Calculated properties

aqueous [Pd(C2H6NO)(H2O)2]⁺, square planar, singlet, ligand bound by 1 alcohol O and 1 amine N; ligand, in any protonation state: ethanolamine by ωB97M-V/SMD//B3LYP-D4 with no outer waters -> orbital energy of the HOMO -9.276 eV, lowest virtual orbital energy ε$_L$ (possibly a diffuse state) 0.199 eV, ΔG$_{solv}$ (implicit solvent) -310.7 kJ mol⁻¹, μ (center-of-mass origin) 9.47 D
reaction Ta(NH3)Cp(CO)4* → TaCp(CO)4* + NH3* on N-terminated ε-TaN(10-11) by RPBE//rev-vdW-DF2 -> E$_a$ from the adsorbed reactant 0.60 eV
gas-phase protolysis SiH(N(CH3)2)(OH)2 + H2O → Si(N(CH3)2)(OH)3 + H2 by r²SCAN-D4//ωB97X-D3(BJ) -> ΔH of reaction at 298 K -114.4 kJ mol⁻¹
shorted thin-film capacitor of wurtzite-structured Al$_{0.67}$Sc$_{0.33}$N(0001) with Ti-terminated TiN(111) as top and bottom electrodes, 8 cation planes thick, ordered alloy with zigzag chains of the rarer cation, rock-salt TiN strained to fit the film, single domain, with Al in place of the metal of the electrode's first plane at its top interface, polarized toward the top interface by RPBE on r²SCAN+rVV10 geometries (remark: the same calculation in HSE06 missed its lab check; the electrode is strained by up to 5.6%) -> E$_C$ − E$_F$ at the interface that the polarisation points away from 0.57 eV, Φ$_n$ (P pointing toward the interface) 1.46 eV, hole barrier Φ$_h$ at the interface with negative bound polarization charge 2.47 eV, hole Schottky barrier height with polarization pointing toward the interface 1.58 eV